Simulation summary

Within HSE06, cubic lead diselenide(111) surface (Pa$\bar{3}$) (half a layer of Pb termination above Se, from the bulk band edges) is found to have an ionization potential (IP) of 3.66 eV.
Within HSE06, monoclinic BaMg$_{2}$Si$_{2}$O$_{7}$(110) surface (C2/c) (half a layer of O termination above O, from the bulk band edges) is found to have an ionization potential (IP) of 8.00 eV.
orthorhombic Ca$_{2}$TiO$_{4}$(010) surface (Pnma) (half a layer of Ca termination above O, from the bulk band edges) was studied in HSE06, where its ionization potential (IP) equals 6.50 eV.
orthorhombic BaLaCuS$_{3}$(101) surface (Pnma) (Cu termination above S and S, from the bulk band edges) was studied in r2SCAN, where its ionization potential (IP) equals 4.50 eV.
triclinic Mg$_{4}$VN$_{4}$(010) surface (P$\bar{1}$) (Mg termination above Mg and 2 N, from the bulk band edges) was studied in r2SCAN, where its ionization potential (IP) equals 3.96 eV.
Within r2SCAN+rVV10, orthorhombic (H$_{3}$O)CdCl$_{3}$(001) surface (Pnma) (H termination above O, from the bulk band edges) is found to have an ionization potential (IP) of 6.78 eV.
The (01-12) surface of BaCo2(AsO4)2 (R-3) (ending in O over Co, from the bulk band edges) was studied in HSE06, where its ionization potential (IP) equals 6.69 eV.
Within HSE06, orthorhombic zirconium oxyphosphate(201) surface (Cmce) (O (out of ZrO) termination above 2 O, OP, Zr (out of ZrO) and O, from the bulk band edges) is found to have an ionization potential (IP) of 9.42 eV.
Within HSE06, cubic FeRh$_{2}$S$_{4}$(111) surface (Fd$\bar{3}$m) (Rh termination above Fe, from the bulk band edges) is found to have an ionization potential (IP) of 4.43 eV.
Within r2SCAN, monoclinic La$_{2}$N$_{2}$Se(001) surface (C2/c) (half a layer of Se termination above La, from the bulk band edges) is found to have an ionization potential (IP) of 2.46 eV.
Within HSE06, orthorhombic Y$_{3}$Si$_{2}$O$_{8}$Cl(100) surface (Pnma) (YO$_{2}$ termination above 2 O, from the bulk band edges) is found to have an ionization potential (IP) of 7.60 eV.
orthorhombic InAsS$_{3}$(103) surface (Pnma) (S termination above As, S, 2 S, InS$_{2}$ and As, from the bulk band edges) was studied in HSE06, where its ionization potential (IP) equals 6.29 eV.
tetragonal Na$_{2}$LiBe$_{2}$F$_{7}$(100) surface (P$\bar{4}$2$_{1}$m) (LiF termination above F, from the bulk band edges) was studied in HSE06, where its ionization potential (IP) equals 10.20 eV.
Within HSE06, the (01-12) surface of VSiF6 (R-3) (ending in F over 2 F, from the bulk band edges) is found to have an ionization potential (IP) of 6.47 eV.
Within r2SCAN, cubic magnesium phosphide(110) surface (Ia$\bar{3}$) (Mg$_{2}$P termination above Mg$_{2}$P$_{2}$, from the bulk band edges) is found to have an ionization potential (IP) of 5.12 eV.
triclinic C$_{22}$H$_{18}$CuN$_{10}$O$_{14}$S$_{4}$(1$\bar{1}$0) surface (P$\bar{1}$) (O termination above half a layer of O$_{2}$N$_{2}$H$_{2}$, H, C$_{2}$O and N, from the bulk band edges) was studied in HSE06, where its ionization potential (IP) equals 6.63 eV.
tetragonal CuGa$_{2}$AsSe$_{2}$(116) surface (I$\bar{4}$m2) (CuGa$_{2}$AsSe$_{2}$ termination above CuGa$_{2}$AsSe$_{2}$, from the bulk band edges) was studied in HSE06, where its ionization potential (IP) equals 5.34 eV.
rhombohedral HgCdSeS(01$\bar{1}$8) surface (R3m) (HgSe (out of HgCdSeS) termination above HgCdSeS, from the bulk band edges) was studied in r2SCAN+rVV10, where its ionization potential (IP) equals 5.78 eV.
tetragonal Ga$_{2}$SiSe(110) surface (I$\bar{4}$2d) (Ga termination above SiSe, from the bulk band edges) was studied in HSE06, where its ionization potential (IP) equals 5.41 eV.
triclinic C$_{20}$H$_{28}$N$_{8}$Na$_{2}$NiO$_{6}$(101) surface (P$\bar{1}$) (2 H termination above C$_{2}$NH$_{2}$ (out of C$_{4}$ONH$_{5}$), NH$_{2}$, C, H, C, NH$_{2}$, C$_{2}$OH$_{3}$ (out of C$_{4}$ONH$_{5}$), C$_{2}$N, C$_{2}$OH and O, from the bulk band edges) was studied in HSE06, where its ionization potential (IP) equals 5.67 eV.
tetragonal MgHgSi$_{2}$As$_{4}$(001) surface (I$\bar{4}$) (half a layer of HgSi termination above 2 As, from the bulk band edges) was studied in r2SCAN, where its ionization potential (IP) equals 5.23 eV.
Within HSE06, tetragonal Sr$_{5}$Co$_{2}$N$_{4}$(110) surface (P4/ncc) (half a layer of Sr termination above CoN$_{2}$, from the bulk band edges) is found to have an ionization potential (IP) of 3.85 eV.
monoclinic potassium hypophosphite(010) surface (C2/c) (2 H termination above K, from the bulk band edges) was studied in HSE06, where its ionization potential (IP) equals 6.69 eV.
Within HSE06, monoclinic Cu$_{2}$Mn$_{3}$O$_{8}$(100) surface (C2/m) (Cu termination above 2 O, from the bulk band edges) is found to have an ionization potential (IP) of 7.34 eV.
Within HSE06, hexagonal Y$_{2}$AgCuO$_{4}$(0001) surface (P$\bar{6}$m2) (half a layer of Ag termination above O, from the bulk band edges) is found to have an ionization potential (IP) of 4.20 eV.
Within r2SCAN+U, triclinic SrTi$_{4}$O$_{8}$(001) surface (P$\bar{1}$) (half a layer of Sr termination above 3 O, from the bulk band edges) (remark: The ionisation energy lies outside the usual range, so it may be wrong) is found to have an ionization potential (IP) of 1.42 eV.
cubic perovskite barium tin oxide(210) surface (half a layer of BaO termination above SnO$_{2}$, from the bulk band edges) was studied in r2SCAN, where its ionization potential (IP) equals 5.18 eV. As measured, BaSnO3 (Pm-3m) has an ionisation energy of 7.01 eV.
The (101) surface of Ta2Co2AlSb (I-42d) (ending in Co over TaSb, Co and TaAl, from the bulk band edges) was studied in HSE06, where its ionization potential (IP) equals 4.75 eV.
huntite-type cerium scandium borate(10$\bar{1}$1) surface (O termination above O and B, from the bulk band edges) was studied in HSE06, where its ionization potential (IP) equals 6.41 eV.
The (100) surface of Y3Au3Sb4 (I-43d) (ending in YAu over 2 Sb, from the bulk band edges) was studied in r2SCAN, where its ionization potential (IP) equals 4.97 eV.
Within r2SCAN, the (21-31) surface of Y6ZrO12 (R-3) (ending in 2 O (out of 3 O) over O, 2 O, Y, Y, Y2Zr, Y, Y, 2 O, O, 3 O and 3 O, from the bulk band edges) is found to have an ionization potential (IP) of 5.84 eV.
Within HSE06, the (100) surface of C14H12N4PbS2 (Pc) (ending in H over half a plane of C, N, H (out of HS) and C, from the bulk band edges) is found to have an ionization potential (IP) of 6.48 eV.